Computed values

Calculations on the ligand transfer F* + Ga(CH3)3 → CH3* + GaF(CH3)2, which hands CH3 to a top Zr atom (originally bonded to 5 F and 3 O) on fluorinated monoclinic ZrO2(-111), with 18.0 F per nm² (1.33 nm² cell) with r²SCAN+rVV10 (remark: this method missed its lab check on barriers; a lower path may exist; the starting site has a lower form; the surface is metastable, as it has a lower form) yield an energy barrier from the adsorbed state of 0.61 eV, an E$_{TS}$ − E$_{separated}$ reactants of 0.04 eV and an E$_{TS}$ − E$_{products}$(ads) of 0.51 eV.
With r²SCAN with semicore states, we obtain for an O atom (bonded to 1 In and 3 Zn at 1.94 to 2.35 Å) in a-InZnO (In:Zn = 1:2) (defect-free quenched configuration #5) (remark: such values missed their lab check; a learned potential made the glass) a C_Q(¹⁷O) of -3.17 MHz.
Calculations on LiTaO3 [R3c] (LiNbO3-type structure, in biaxial tension in (11-20), equal strains in the plane, free along its normal) with r²SCAN (remark: past the first instability in r2SCAN) yield an E$_{strain}$ at 16.5% biaxial strain of 288.1 meV per atom, an E$_{strain}$ at 17% biaxial strain of 299.7 meV per atom and an E$_{strain}$ at 18% biaxial strain of 320.4 meV per atom.
Calculations on a shorted capacitor of polar (Pca21) ZrO2 (111) between Ru(0001) electrodes (6 cation planes thick, hcp Ru strained to fit the film, abrupt single-domain model, polarization counted from cubic fluorite, with 1/2 N added for each outermost cation at its top interface, polarized toward the top interface) with r²SCAN+rVV10 (remark: not checked against measurements) yield a Δ(E$_{CBM}$ − E$_{F}$) at the top interface relative to the stoichiometric termination of 0.18 eV.
Calculations on monolayer Ga$_{2}$S$_{3}$ in the α-In$_{2}$Se$_{3}$ structure (at -2% biaxial strain, in a form with both metals fourfold, on the polar form's lattice) with r²SCAN+rVV10 (remark: not checked against measurements) yield an energy difference ΔE with respect to the polar phase of 124.59 meV per 5-atom cell.
Calculations on the reaction Cu(dmap)2* → Cu(dmap)* + dmap* on Al-terminated θ-CuAl2(001) precovered with 2.7 CH3CH(CH2)CH3 per nm² (1.83 nm² cell, dmap: 1-dimethylamino-2-propoxide) with RPBE//rev-vdW-DF2 (remark: the surface itself rearranges; the layer rearranges into a higher form than its reference, and a lower one may exist; the search may have missed a lower arrangement of the layer; it binds differently on the clean surface; the clean surface's value is doubtful; the top lies below the separated reactants or products) yield a TS energy shift, covered minus clean surface, gas-referenced of 2.59 eV.
With LAK on r²SCAN geometries, we obtain for an In atom (bonded to 5 O at 2.04 to 2.18 Å) in a-InZnO (In:Zn = 5:1) (defect-free quenched configuration #3) (remark: such values missed their lab check, which had only other elements; a learned potential made the glass) a ¹¹⁵In quadrupolar coupling constant C_Q of 109 MHz.
Calculations on an intralayer Ti interstitial in free-standing monolayer TiS$_{3}$ with dielectric-dependent range-separated hybrid r²SCAN (remark: the same atoms are lower as another defect; such values missed their lab check) yield an ε(+1/0) − E$_{v}$ of 0.79 eV, an E$_{c}$ − ε(+1/0) of 0.71 eV and a Fermi-level position of the +1/0 charge-state transition, with the vacuum level as zero of -5.23 eV.
Calculations on the surface reaction MoF5* + SiI3* ⟶ MoF4* + SiFI3* on the Si-terminated Mo5Si3(110) slab with RPBE//rev-vdW-DF2 (remark: this method puts whole depositions too far uphill) yield an energy change of the surface reaction, each species adsorbed on its own of 0.19 eV.
With optB88-vdW on rev-vdW-DF2 geometries, we obtain for an ordered monolayer of the carboxylic acid C19H38O2 (R-COOH → RCOO* + ½ H2, R = octadecyl) on clean ZrN(100) surface (Γ = 3.82 molecules nm⁻², 2/cell) (remark: not checked against measurements; noisy by about 0.05 eV) a φ (uncoated substrate) of 2.70 eV.
With DD-PBE0 on HSE06 geometries, we obtain for the $\mathrm{O_{P}}$–$\mathrm{Si_{Ga}}$ complex in zinc blende gallium monophosphide (charge -1, spin 1/2, about C1 symmetry, nucleus: Ga with 3 P at 2.42 to 2.57 Å and 1 Ga at 2.81 Å, 2.81 Å from the atom with the most spin) (remark: this charge is never the stable one; the isotropic part lacks core polarization) an isotropic hf interaction constant a of ⁶⁹Ga of 1905 MHz and a Ga-69 dipolar hyperfine constant A$_{dip}$ (A∥ = A$_{iso}$ + 2A_dip) of 16.1 MHz.
With r²SCAN on r²SCAN+rVV10 geometries, we obtain for an O atom (in C11H10Co2O5; bonded to C, and to Ti of the surface; O-C 1.21 Å, O-surface Ti 2.08 Å) of the adsorbed product of the step CCTBA → CO* + C11H10Co2O5* (CCTBA dissociates at its Co-C bond) on clean TiN(100) (at a coverage of 0.86/nm²) (remark: the product may have lower forms) a ground-state q$_{Bader}$(O) of -1.26 e, a Q$_{Bader}$ of O (final state, incl. core-hole charge) of -0.79 e and an adsorbate's uptake of Bader electrons in response to core ionisation (overstates the charge transfer) of 0.61.
Calculations on the V_W–B complex in tungsten mononitride (WN) [Pm$\bar{3}$m] (B with 3 N neighbors, incl. vacancy formation, μ_B from α-B, μ_W from elemental W) with RPBE on rescaled r²SCAN geometries (remark: not checked against measurements) yield a heat of solution without zero-point correction of 2.74 eV.
With rev-vdW-DF2, we obtain for the reaction Si3H8* → SiH3SiHSiH3* + H* on Co/Si-terminated CoSi(100) precovered with 1.9 (EtCp) per nm² (1.56 nm² cell) (remark: not checked against measurements; it may split as it lands) an energy change of the surface reaction, each species adsorbed on its own of -0.41 eV.
With DD-RSH-CAM, we obtain for the $\mathrm{Pd_{In}}$ defect in Al$_{7}$InN$_{8}$ [Cm] (ordered phase of the alloy) a nearest-neighbor Pd-N distance (charge state +2) of 1.93 Å, an off-centre displacement of the Pd atom at charge +2 of 0.07 Å, a nearest-neighbor Pd-N distance (charge state +1) of 1.96 Å, an off-centre displacement of the Pd atom at charge +1 of 0.04 Å, a nearest-neighbor Pd-N distance (charge state 0) of 2.06 Å and an off-centre displacement of the Pd atom at charge 0 of 0.00 Å.
Calculations on Cd single atom on defective free-standing 1H-MoSe$_{2}$ monolayer with a four-atom vacancy (1 Mo + 3 neighbouring Se) cut from the upper side (at its adsorption site for approach from above) with r²SCAN+rVV10 yield a QTAIM charge of Cd of 0.42 e, a Hirshfeld magnetic moment of Cd of 0.00 Bohr magnetons, a net magnetic moment (spin) of 0.0 Bohr magnetons, a d$_{min}$(Cd–Se) of 2.58 Å and a d$_{min}$(Cd–Mo) of 2.90 Å.
Calculations on P on Si's site next to a vacancy of Si in 4H-SiC [P63mc] (on the hexagonal site of Si and the quasi-cubic site of Si, net spin 2 μB at charge +1 and 3 μB at charge 0, in a metastable form at charge +1) with HISS (remark: the same atoms are lower as another defect; may be a broken-symmetry spin state; the spin is unsure; such values missed their lab check) yield an emission linewidth at 0 K for electron capture by the +1 charge state of 0.33 eV and a photoluminescence linewidth at 0 K for recombination of a valence-band hole with the defect in charge state 0 of 0.40 eV.
With HSE06 on r²SCAN geometries, we obtain for an O atom (bonded to 3 Ga; 2.91 Å from the defect) at an O vacancy holding one H (charge -1; as H on metal; the missing O was bonded to 3 Ga; nearest metals Ga at 1.5 Å, Ga at 1.5 Å, Ga at 1.8 Å, Ga at 3.3 Å and Ga at 3.5 Å) in a-GaZnO (Ga:Zn = 5:1) (remark: such values missed their lab check; a learned potential made the glass; metals trap two of the electrons) a C_Q(¹⁷O) of 6.72 MHz.
With DD-RSH-CAM, we obtain for the $\mathrm{Ru_{Ga}}$ defect in AlGa$_{3}$P$_{4}$ [P$\bar{4}$3m] (ordered phase of the alloy) (remark: less sure for a partly filled d or f shell) an ε(+1/0) − E$_{v}$ of 0.90 eV, an E$_{c}$ − ε(+1/0) of 1.47 eV, an ε(0/-1) − E$_{v}$ of 1.50 eV, an E$_{c}$ − ε(0/-1) of 0.87 eV, an ε(-1/-2) − E$_{v}$ of 2.02 eV and an E$_{c}$ − ε(-1/-2) of 0.35 eV.
Calculations on the reaction Al(CH3)* → Al* + CH3* on Al-terminated D023-ZrAl3(110) with r²SCAN+rVV10//rev-vdW-DF2 (remark: the same calculation in rev-vdW-DF2 missed its lab check) yield a reaction barrier measured from the adsorbed reactant of 0.90 eV.
Calculations on diffusion of interstitial Fe in pentatitanium trisilicide (Ti$_{5}$Si$_{3}$) [P6$_{3}$/mcm] with RPBE on r²SCAN geometries (remark: not checked against measurements) yield a migration energy along [001] of 0.22 eV, a migration energy for three-dimensional diffusion of 1.91 eV and a solution energy at the highest saddle point, relative to bulk Fe of 1.31 eV.
With HSE06, we obtain for the $\mathrm{Al_{Si}}$–$\mathrm{Mg_{Si}}$ complex in β-trisilicon tetranitride [P6$_{3}$/m] (charge 0, spin 1/2, about C1 symmetry, nucleus: N with 3 Si at 1.72 to 1.73 Å, 2.74 Å from the atom with the most spin) a principal component of A(¹⁴N) with the smallest absolute value of -0.84 MHz, a principal component of A(¹⁴N) with the second-largest magnitude of -0.86 MHz, a ¹⁴N HFC tensor principal value of greatest magnitude of 5.89 MHz and a core-polarization contribution to the ¹⁴N isotropic hyperfine coupling constant of -2.06 MHz.
With r²SCAN, we obtain for an excess nitrogen atom in a-Ru$_{37}$Ta$_{37}$N$_{26}$ (in one cell, at the highest saddle of the easiest endless path, with nearby atoms Ta 1.93, Ru 1.98, Ta 2.12 Å away) (remark: a learned potential made the glass) an imaginary local-mode frequency of N with the host fixed, lowest of three of 193 cm-1, a rigid-host ν$_{vib}$(N) for the middle of the three modes of 565 cm-1 and a ν$_{max}$ of the three N modes (host fixed) of 647 cm-1.
With LC-ωPBE-D3(BJ)/SMD//B3LYP-D4, we obtain for the aqueous cleavage of the Si-H bond of Si(SiH3)3-H (a cluster model of silicon) by F⁻ (1 further explicit water, etchant at 1 mol/L, associative path) (remark: this method missed its lab check; the change with temperature is unreliable; with so few waters the barrier may be far off) a log10 of the reaction rate per bond in 1/s from the Eyring equation at 80 °C with 1 M etchant of -0.4.